First-principles data

DFT (PBEsol) gives ordered CuCl0.25I0.75 (Cm) (under +3.6% shear between [001] and [010]) an average nearest-neighbor distance of 2.444 Å, a minimum first-shell distance around Cl of 2.329 Å and a maximum first-shell Cl–neighbour separation r_max of 2.421 Å.
PBE+D3(BJ) predicts that ZrSnS4 (P3m1) (+1.5% shear strain between [1-100] and [0001]) has an average nearest-neighbor distance of 2.565 Å, a minimum first-shell distance around Sn of 2.572 Å and a maximum first-shell Sn–neighbour separation r_max of 2.579 Å.
DFT (PBEsol) gives LaNaO6Zr2 (P4/mmm) (lattice fixed to that of NaLaTi2O6) an average nearest-neighbor distance of 2.078 Å and a ⟨d⟩ from the Zr site to its 6 NNs of 1.951 Å.
DFT (r2SCAN) predicts that GeNa2S3 (Cmc21) (lattice fixed to that of Ag2GeS3) has an average nearest-neighbor distance of 2.331 Å and a ⟨d⟩ from the Na site to its 4 NNs of 2.693 Å.
DFT (PBEsol) gives Bi2EuMn (P4/nmm) (lattice fixed to that of CaMnBi2) an average nearest-neighbor distance of 3.004 Å and a ⟨d⟩ from the Eu site to its 12 NNs of 3.401 Å.
DFT (PBEsol) predicts that TiNbO4 (Cmmm) (+3% biaxial strain in the (001) plane, other dimensions held) has an average nearest-neighbor distance of 2.018 Å, a minimum first-shell distance around Nb of 2.045 Å and a maximum first-shell Nb–neighbour separation r_max of 2.073 Å.
DFT (PBEsol) predicts that InO3Sc (P63/mmc) ((10-10) plane strained biaxially by +3%, remaining dimensions unchanged) has an average nearest-neighbor distance of 2.116 Å, a minimum first-shell distance around In of 2.241 Å and a maximum first-shell In–neighbour separation r_max of 2.290 Å.
DFT (r2SCAN) gives CuMg (Pm-3m) (under +2.25% shear between [001] and [110]) an average nearest-neighbor distance of 2.669 Å, a minimum first-shell distance around Mg of 2.669 Å and a maximum first-shell Mg–neighbour separation r_max of 2.727 Å.
DFT (PBE) gives Ge3Si3N8 (R3) (+1% biaxial strain in the (0001) plane, other dimensions held) an average nearest-neighbor distance of 1.787 Å, a minimum first-shell distance around N of 1.751 Å and a maximum first-shell N–neighbour separation r_max of 1.887 Å.
DFT (PBE) predicts that Na2OSb2Ti2 (I4/mmm) ((110) plane strained biaxially by +3.6%, remaining dimensions unchanged) has an average nearest-neighbor distance of 2.638 Å, a minimum first-shell distance around Sb of 2.930 Å and a maximum first-shell Sb–neighbour separation r_max of 3.655 Å.
DFT (PBE) gives KN2O8Sb (R-3) ((0001) plane strained biaxially by +3%, remaining dimensions unchanged) an average nearest-neighbor distance of 1.566 Å, a minimum first-shell distance around N of 1.241 Å and a maximum first-shell N–neighbour separation r_max of 1.241 Å.
PBE+D3(BJ) gives ordered W0.5Mo0.5Se2 (P-6m2) (under +3.6% shear between [1-100] and [11-20]) an average nearest-neighbor distance of 2.519 Å, a minimum first-shell distance around Se of 2.515 Å and a maximum first-shell Se–neighbour separation r_max of 2.549 Å.
DFT (r2SCAN) gives HfZrSe4 (P21/m) (-3% uniaxial strain along [100], other dimensions held) an average nearest-neighbor distance of 2.663 Å, a minimum first-shell distance around Se of 2.622 Å and a maximum first-shell Se–neighbour separation r_max of 2.984 Å.
DFT (PBEsol) gives a two-dimensional crystal of Cl2FeO2Sc (remark: not the ground state) an average nearest-neighbor distance of 2.160 Å, a vertical height h between the lowest and highest atoms of 5.322 Å, a unit-cell parameter a of 3.353 Å, a b-axis length of 3.899 Å and a ⟨d⟩ from the Sc site to its 4 NNs of 2.080 Å.
DFT (r2SCAN) gives HfZrGe2O8 (P2) (+1.12% shear strain between [010] and [001]) an average nearest-neighbor distance of 1.913 Å, a minimum first-shell distance around Hf of 2.015 Å and a maximum first-shell Hf–neighbour separation r_max of 2.171 Å.
DFT (PBEsol) predicts that As2VY (P4/mmm) ((001) plane strained biaxially by +3%, remaining dimensions unchanged) has an average nearest-neighbor distance of 2.716 Å, a minimum first-shell distance around Y of 2.716 Å and a maximum first-shell Y–neighbour separation r_max of 2.813 Å.
DFT (PBE) predicts that NiPdSi2 (Pmc21) ((100) plane strained biaxially by -3%, remaining dimensions unchanged) has an average nearest-neighbor distance of 2.308 Å, a minimum first-shell distance around Pd of 2.381 Å and a maximum first-shell Pd–neighbour separation r_max of 2.742 Å.
rev-vdW-DF2 gives O2SnZn (P4mm) (lattice fixed to that of CdSnO2) an average nearest-neighbor distance of 2.124 Å and a ⟨d⟩ from the Zn site to its 4 NNs of 2.068 Å.
PBE+D3(BJ) predicts that ordered ZrS1.5Se0.5 (P3m1) (lattice fixed to that of Sn2S3Se) has an average nearest-neighbor distance of 2.584 Å and a ⟨d⟩ from the Zr site to its 6 NNs of 2.596 Å.
DFT (r2SCAN) predicts that TiSi2GeO8 (P-1) (on the lattice of SnSi2GeO8) has an average nearest-neighbor distance of 1.817 Å and a ⟨d⟩ from the Ti site to its 6 NNs of 1.966 Å.
DFT (PBEsol) predicts that La3Ti2N3O4 (I-4m2) (-1.5% uniaxial strain along [001], other dimensions held) has an average nearest-neighbor distance of 2.115 Å, a minimum first-shell distance around N of 1.902 Å and a maximum first-shell N–neighbour separation r_max of 1.955 Å.
DFT (PBE) predicts that S4SnTi (Imma) (+1% strain along [001], no Poisson relaxation) has an average nearest-neighbor distance of 2.485 Å, a minimum first-shell distance around Sn of 2.573 Å and a maximum first-shell Sn–neighbour separation r_max of 2.646 Å.
DFT (PBEsol) gives CHf5N4 (R-3m) ((0001) plane strained biaxially by -3.6%, remaining dimensions unchanged) an average nearest-neighbor distance of 2.199 Å, a minimum first-shell distance around C of 2.204 Å and a maximum first-shell C–neighbour separation r_max of 2.204 Å.
DFT (r2SCAN) predicts that Zr3C2 (P63/mmc) (on the lattice of Ti3C2) has an average nearest-neighbor distance of 2.151 Å and an average Zr-site bond length (first coordination sphere) of 2.180 Å.